Computed values

formula  space group  case  method  remark  result
adsorbate-free Ru(0001)  -  N atom (in NH2; bonded to 2 H, and to 2 Ru of the surface; one of 2 alike) of the adsorbed product of the step N2H4 → NH2* + NH2* (N2H4 dissociates at its N-N bond), coverage 0.99 per nm²  r2SCAN ΔSCF on r2SCAN+rVV10 geometries  not checked against measurements; the product may have lower forms  work-function-corrected N 1s BE shift (adsorbate-free surface Φ added) relative to N bonded to 2 H and N in gas-phase N$_{2}$H$_{4}$ -2.91 eV; N 1s core-level shift in the initial-state approximation (referenced to N bonded to 2 H and N in gas-phase N$_{2}$H$_{4}$, with the pre-adsorption work function added) 1.39 eV; core-hole relaxation part of the work-function-corrected ΔE$_{B}$(N 1s) w.r.t. N attached to 2 H and N in gas-phase N$_{2}$H$_{4}$ (adsorbate-free surface's φ added) -4.30 eV
clean (0001)-oriented α-Al$_{2}$O$_{3}$ surface  -  N atom (bonded to 2 C and Zr) of intact adsorbed Zr(NMe2)4, coverage 0.73 per nm²  HSE06 ΔSCF on r2SCAN+rVV10 geometries  not checked against measurements  ΔBE(N 1s) relative to N bound to 2 C and Zr in Zr(NMe2)4(g) -0.07 eV
wurtzite GaN  P63mc  Ge on Ga's site next to interstitial N, charge 0, atom: N with 1 N at 1.43 Å and 2 Ga at 1.84 Å, part of the defect  HSE06 ΔSCF on r2SCAN geometries  such values missed their lab check  N 1s core-level shift relative to the perfect crystal -0.56 eV
(101)-oriented α-cristobalite SiO$_{2}$ with a single-silanol surface concentration of 4.9 × 10¹⁴ cm⁻²  -  N atom (in a molecule with no bond to the surface; bonded to H and 2 C; donating an H bond to O) of intact adsorbed pyrrole, coverage 0.61 per nm²  r2SCAN ΔSCF on r2SCAN+rVV10 geometries  not checked against measurements  core-level N 1s binding-energy shift (relative to N bonded to H and 2 C in gaseous pyrrole) -0.47 eV; initial-state part of the N 1s shift (relative to N bonded to H and 2 C in gaseous pyrrole) 0.36 eV; final-state (screening) part of the N 1s shift (relative to N bonded to H and 2 C in gaseous pyrrole) -0.83 eV
bare (100) face of TiN  -  N atom (bonded to 2 C and Hf, and to Ti of the surface; N-C 1.47 Å, N-Hf 2.16 Å, N-surface Ti 2.29 Å) of intact adsorbed HfCp(NMe2)3, coverage 0.86 per nm²  r2SCAN ΔSCF on r2SCAN+rVV10 geometries  not checked against measurements; the hole is probably overscreened in this small cell  N 1s core-level shift (CLS) referenced to N with 2 C and one Hf as bonded neighbors in the free CpHf(NMe2)3 molecule, corrected by adding the work function of the adsorbate-free surface -0.73 eV; final-state (screening) part of the N 1s shift (relative to N bonded to 2 C and Hf in gaseous HfCp(NMe2)3, after adding the adsorbate-free surface's work function) -1.96 eV
bare amorphous InGaZnO4  -  N atom (bonded to 2 C and Zr, and to Zn of the surface) of intact adsorbed Zr(NMe2)4, coverage 0.86 per nm²  r2SCAN ΔSCF on r2SCAN+rVV10 geometries  not checked against measurements; one small patch, and a learned potential made the glass; partly dissociated, with a bond stretched by over 18%  ΔBE(N 1s) relative to N bound to 2 C and Zr in Zr(NMe2)4(g) 1.51 eV; initial-state contribution to the N 1s core-level shift relative to N bonded to 2 C and Zr in gas-phase Zr(NMe2)4 2.56 eV; final-state (screening) part of the N 1s shift (relative to N bonded to 2 C and Zr in gaseous Zr(NMe2)4) -1.05 eV
c-Si  -  Ge$_\text{Si}$-N$_\text{i}$, charge -1, atom: N with 2 Si at 1.64 Å, part of the defect  r2SCAN ΔSCF  such values missed their lab check; one k-point can split like atoms by about 0.3 eV  N 1s core-level shift with respect to N_Si in the -1 charge state -2.41 eV; initial-state term of ΔE$_{B}$(N 1s) (reference: N on the Si site, defect charge -1) -2.38 eV; final-state contribution to the N 1s core-level shift relative to N on the Si site in charge state -1 -0.03 eV
adsorbate-free W(110)  -  N atom (in C6H18N3Ti; bonded to 2 C and Ti) of the adsorbed product of the step Ti(NMe2)4 → Ti(NMe2)3* + NMe2*, coverage 0.88 per nm²  r2SCAN ΔSCF on r2SCAN+rVV10 geometries  not checked against measurements; the product may have lower forms  N 1s core-level shift (CLS) from N bonded to 2 C and one Ti in an isolated TDMAT molecule, referred to the vacuum level by adding the adsorbate-free slab's work function -0.18 eV; initial-state part of the N 1s shift (relative to N bonded to 2 C and Ti in gaseous Ti(NMe2)4, after adding the adsorbate-free surface's work function) 1.69 eV; final-state (screening) part of the N 1s shift (relative to N bonded to 2 C and Ti in gaseous Ti(NMe2)4, after adding the adsorbate-free surface's work function) -1.87 eV
NH$_{2}$/NH-terminated β-Si$_{3}$N$_{4}$(0001) with 6.0 NH$_{2}$ nm⁻² and 6.0 NH nm⁻²  -  N atom (in C2H7NSi; bonded to 2 C and Si) of the adsorbed product of the step N-H* + N-SiH(NMe2)2* → (N)2SiH(NMe2)* + HNMe2 (earlier: SiH(NMe2)3 binds at N-H and loses NMe2 as HNMe2), coverage 0.67 per nm²  HSE06 ΔSCF on r2SCAN+rVV10 geometries  not checked against measurements; the product may have lower forms  ΔBE(N 1s) vs. N bonded to 2 C and Si in SiH(NMe2)3(g) -1.38 eV
Al$_{0.25}$Ga$_{0.75}$N/SiO$_{2}$ heterostructure formed on the polar surfaces of Al$_{0.25}$Ga$_{0.75}$N  -  N atom (bonded to 1 H at 1.02 Å, 2 Al at 1.90 Å and 1 Ga at 1.95 Å; 0.9 Å into the Al0.25Ga0.75N from the interface at the N face (000-1) of Al0.25Ga0.75N) in a stack  HSE06 ΔSCF  atoms' shifts narrowly missed their lab check; one small model of the interface  N 1s binding energy shift relative to the average inside the Al$_{0.25}$Ga$_{0.75}$N layer 0.77 eV
h-BN on monolayer MoS2  -  N atom (bonded to 3 B at 1.44 Å; 1.8 Å into the h-BN from the interface) in a stack  r2SCAN ΔSCF on HSE06+D3(BJ) geometries  atoms' shifts narrowly missed their lab check; one small model of the interface  core-level N 1s binding-energy shift (relative to the mean line inside the h-BN) -0.08 eV
wurtzite AlN  P6$_{3}$mc  Zn$_\text{Al}$-H$_\text{i}$, charge 0, atom: N with 3 Al at 1.85 to 1.88 Å and 1 Zn at 1.94 Å, 1.9 Å from the defect  PBEsol ΔSCF on r2SCAN geometries  such values missed their lab check  N 1s core-level shift relative to the perfect crystal -0.27 eV
Al$_{0.25}$Ga$_{0.75}$N/Si$_{3}$N$_{4}$ heterostructure formed on the polar surfaces of Al$_{0.25}$Ga$_{0.75}$N  -  N atom (bonded to 3 Si at 1.61 to 1.72 Å; 3.4 Å from the defect's centre; 5.6 Å into the amorphous Si3N4 from the interface at the N face (000-1) of Al0.25Ga0.75N) at an N vacancy (charge -1; 3.4 Å into the amorphous Si3N4 from the interface at the metal face (0001) of Al0.25Ga0.75N) in a stack  HSE06 ΔSCF  atoms' shifts narrowly missed their lab check; one small model of the interface; includes this model's interface dipole  N 1s XPS chemical shift relative to the average binding energy inside defect-free Al$_{0.25}$Ga$_{0.75}$N -0.49 eV
bare monoclinic HfO2(-111)  -  N atom (in C2H6N; bonded to 2 C, and to Hf of the surface) of reacted SiMe2(NMe2)2 (split into C4H12NSi (on Hf and O) and C2H6N (on Hf)), coverage 0.76 per nm²  HSE06 ΔSCF on r2SCAN+rVV10 geometries  not checked against measurements; other products may be lower  N 1s XPS chemical shift vs. N bonded to 2 C and one Si in gas-phase BDMADMS -1.29 eV
unpassivated germanium (100) in the p(2×2) tilted-dimer structure  -  N atom (in C2H6N; bonded to 2 C, and to Ge of the surface) of the adsorbed product of the step Hf(NMe2)4 → Hf(NMe2)3* + NMe2*, coverage 0.78 per nm²  r2SCAN ΔSCF on r2SCAN+rVV10 geometries  not checked against measurements; the product may have lower forms  N 1s core-level shift with respect to N bound to 2 C and Hf in gas-phase Hf(NMe2)4 -0.39 eV; N 1s BE shift due to initial-state effects, relative to N with bonds to 2 C and Hf in Hf(NMe2)4 vapor 1.38 eV; N 1s final-state shift referenced to N bonded to 2 C and Hf in gaseous TDMAHf -1.77 eV
bare (110) face of NiAl  -  N atom (bonded to 2 C and Sn, and to Al of the surface; N-C 1.47 Å, N-Sn 2.45 Å, N-surface Al 1.98 Å; one of 2 alike) of intact adsorbed Sn(NMe2)4, coverage 1.08 per nm²  PBEsol ΔSCF on r2SCAN+rVV10 geometries  not checked against measurements; partly dissociated, with a bond stretched by over 18%  N 1s binding energy shift with respect to N bound to 2 C and one Sn in gas-phase TDMASn after adding the work function of the adsorbate-free surface -0.67 eV